Simulation summary

With r²SCAN (VASP), we obtain for Ti on Si's site at the double Shockley stacking fault (6,2) on (0001) in SiC in P63mc (polytype 4H, Zhdanov numbers along the outward normal of the Si face, net charge 0) a relaxation volume far from the fault of 5.3 Å^3.
Calculations on the gas-phase reaction Co(dmamp)2 → Co(dmamp) + dmamp (dmamp: 1-dimethylamino-2-methyl-2-propoxo) with a collision-limit estimate on ωB97M-V//PBE0-D3(BJ) (remark: not checked against measurements) yield an upper-bound log10 k(p→∞) at 200 °C, with k in s⁻¹ of -29.9, an upper-bound log10 k(p→∞) at 300 °C, with k in s⁻¹ of -20.7 and an upper-bound log10 k(p→∞) at 400 °C, with k in s⁻¹ of -14.2.
With r²SCAN+rVV10//rev-vdW-DF2, we obtain for the elementary step AlH3Cl* + RuCl3* → RuHCl3* + AlH2Cl* on Al-terminated RuAl(100) (remark: the same calculation in rev-vdW-DF2 missed its lab check; a bond is so stretched that an adsorbate may be little more than its pieces; the barrier may be far too high, as the path may not begin at the reactant's lowest pose; no saddle was found on the path) a barrier along the proposed path, relative to the separately adsorbed reactants of 0.88 eV.
Calculations on inward diffusion of H at the Pd(100) surface (1.6 H atoms/nm², from its most stable site on the surface to that up to 2.15 Å deep) with r²SCAN+rVV10 on rescaled rev-vdW-DF2 geometries yield an overall energy barrier without zero-point correction of 0.40 eV.
With r²SCAN, we obtain for wurtzite GaN with La on 8.33% of the cation sites ((0001) film at -1% biaxial strain, one quasi-random Ga44La4N48 cell) (remark: not checked against measurements) a static dielectric constant perpendicular to c at fixed strain of 10.93 and a static relative permittivity ε_r along c at constant strain of 12.42.
Calculations on InGaZnO4 (R3m) with Lu on 25% of the In sites (3.1×10²¹ cm⁻³) (crystal with Ga and Zn in separate layers, periodic array of neutral dopants, at the undoped r2SCAN lattice, no spin-orbit coupling) with r²SCAN (remark: not checked against measurements) yield an energy shift of the top of the valence band on doping, with the cores of the host atoms lined up of -0.017 eV, a fraction of spectral weight preserved at the valence band edge of 99 %, a Lu-projected weight of the valence-band edge of 0.2 %, a dopant-induced CB edge shift (host-core reference) of 0.264 eV, a Bloch character retained by the conduction band edge of 95 % and a Lu character of the CBM of 2.7 %.
Calculations on gadolinium-doped ZrO2, antipolar orthorhombic phase (Pbca), 6.25% of cation sites doped, 1.56% of oxygen sites vacant as compensation (lattice-matched to the polar phase's (001) plane under +1% biaxial strain, own minimum-energy orientation, cation disorder from a single Zr30Gd2O63 SQS) with r²SCAN+rVV10 (remark: not checked against measurements) yield a pseudocubic lattice parameter, shortest axis of 5.020 Å, an intermediate-length cell edge in the pseudocubic setting of 5.139 Å and a maximum pseudocubic lattice parameter of 5.330 Å.
Calculations on HN(CH3)2 adsorbed on Si-terminated TiSi(210) (axes b < c < a) with rev-vdW-DF2 yield a smallest bond length between N of the adsorbate and Ti of the surface of 2.29 Å and a d_C–N of the adsorbed species of 1.48 Å.
With HSE06 on r²SCAN geometries, we obtain for an O atom (bonded to 1 In and 2 Ga; 3.58 Å from the defect) at interstitial H (charge +1; as a hydroxyl; nearest metals Ga at 2.4 Å, Ga at 2.5 Å, Ga at 2.8 Å, Ga at 2.8 Å and In at 3.2 Å) in amorphous multicomponent oxide with In, Ga and Zn cations in a mole ratio of 2:3:1 (remark: such values missed their lab check; a learned potential made the glass) a C_Q(¹⁷O) of 6.55 MHz.
Calculations on a Cl atom (in Cl2Hf; bonded to Hf) of the adsorbed product of the step HfCl3* → HfCl2* + Cl* (earlier: HfCl4 dissociates at its bond to Cl) on clean anatase TiO2(101) surface (coverage 0.86 × 10¹⁴ cm⁻²) with r²SCAN ΔSCF on r²SCAN+rVV10 geometries (remark: its lab check passed, but had no case like this; the product may have lower forms) yield a Cl 2p3/2 binding energy (referenced to the vacuum level of the adsorbate-free surface, calibrated to one measured line) of 203.92 eV.
Calculations on the reaction CH3N(CH)CH2* → CH3NCH2* + CH* on Al/Rh-terminated RhAl(110) with rev-vdW-DF2 (remark: this method missed its lab check) yield a reaction barrier measured from the adsorbed reactant of 1.33 eV.
With r²SCAN, we obtain for an O atom (bonded to 3 In and 1 Zn; 2.94 Å from the defect) at an O vacancy holding one H (charge -1; as H on metal; the missing O was bonded to 1 In, 1 Ga and 2 Zn; nearest metals In at 1.8 Å, Zn at 2.0 Å, Zn at 2.3 Å, Ga at 2.7 Å and Ga at 3.5 Å) in amorphous multicomponent oxide with In, Ga and Zn cations in a mole ratio of 2:1:1 (remark: not checked against measurements; a learned potential made the glass; it may ionize in a larger cell; metals trap two of the electrons, and in HSE06 such forms are almost never as stable as charge +1; without the cell's charged background, about 0.2 eV higher per unit of positive charge; with the core hole its sign may differ) an initial-state O 1s core-level binding energy shift relative to the O average in the defect-free film of -0.17 eV and an initial-state O 1s core-level binding energy shift relative to the same atom in the defect-free structure of -0.25 eV.